Ti6GaSi (space group #187), substitutional arsenic on the silicon site (AsSi), 1 in 6
functional: r²SCAN
substitution energy E_sub: -0.17 eV

Y4In2O (space group #11), substitutional phosphorus on the oxygen site (PO), 1 in 4
functional: LDA
near-Fermi-level density of states (DOS, window half-width ≈ 0.4 eV): 0.752 states/eV per atom

CrRu5 (space group Cm)
functional: r²SCAN
lattice parameter a: 9.639 Å
lattice constant b: 2.689 Å
cell parameter along the c axis: 6.282 Å

YHfPt4Ga2 (space group P-6m2)
functional: HISS
theoretical bandgap: 0.00 eV